Computed values

optB88-vdW//PBE0-D3(BJ) predicts that the gas-phase reaction BCl3 → BCl2 + Cl (remark: not checked against measurements) has a molar reaction enthalpy at 298 K of 479.7 kJ/mol.
ωB97M-V without VV10//ωB97X-D3(BJ) gives gaseous Nb(SH)3 (name: tris(sulfanyl)niobium) a magnitude of the dipole moment of 1.13 D.
transition-state theory on ωB97M-V//PBE0-D3(BJ) predicts that the gas-phase reaction AsH2(nPr) → AsH + C3H8 (remark: not checked against measurements; the products need a change of spin) has a log10 of the high-pressure-limit unimolecular rate constant k∞ in s⁻¹ at 200 °C of -8.8, a log10 of the high-pressure-limit unimolecular rate constant k∞ in s⁻¹ at 300 °C of -4.9 and a log10 of the high-pressure-limit unimolecular rate constant k∞ in s⁻¹ at 400 °C of -2.2.
optB88-vdW//r2SCAN+rVV10 predicts that MoCl5 adsorbed on a full inhibitor layer of diethyl disulfide (bound by Et2S2 → 2 C2H5S*; 2.7 per nm²) on clean (110) facet of W (1.48 nm² cell) (remark: not checked against measurements; the inhibitors move aside, over an unknown barrier) has an energy of molecular adsorption, with negative values meaning bound of -3.58 eV.
B2GP-PLYP-D3(BJ)//ωB97X-D3(BJ) gives the gas-phase DI process e⁻ + C2H3Cl → 2e⁻ + CHCl⁺ + CH2 (parent molecule: chloroethylene) (remark: this method's mean absolute error is over its lab check's limit) a minimum energy thermochemically required for the reaction at 0 K of 16.06 eV.
RPBE gives an ordered alloy with P substituting for 1 of 8 N atoms in AlN (space group P6_3mc) (wurtzite structure, neutral Al8N7P cell of symmetry P3m1, in shear on (10-10) along [-12-10], other stresses relaxed) a true stress in shear at 1.4% strain of 1.37 GPa, a true stress in shear at 3.5% strain of 3.40 GPa, a true stress in shear at 7% strain of 6.58 GPa, a true stress in shear at 10.5% strain of 9.33 GPa, a true stress in shear at 14% strain of 11.4 GPa and a true stress in shear at 17.5% strain of 12.4 GPa.
HSE06//r2SCAN+rVV10 gives the removal of one surface atom as H2O(g) on anatase TiO2(101) with 3.4 HBr per nm² adsorbed on the clean surface (1.16 nm² cell) (remark: not checked against measurements; an upper bound) an energy cost of removal at the easiest site found, with any ligands abstracted from the surface of 1.28 eV.
RPBE on r2SCAN geometries gives Ge on Al's site in CuAl2 (space group I4/mcm) (remark: not checked against measurements) a Ge impurity formation energy, referenced to bulk Ge and bulk Al of 0.38 eV.